DFT results

According to DFT (PBEsol), BrIORb4 in I4mm (in the unit cell of K4OBrI) (remark: without LO-TO splitting) has a highest zone-center phonon frequency of 270 cm-1.
At the HSE12 level, AgF8La2 in C2/m shows a lowest optical phonon at the zone centre (negative if imaginary) of 51.14 cm⁻¹.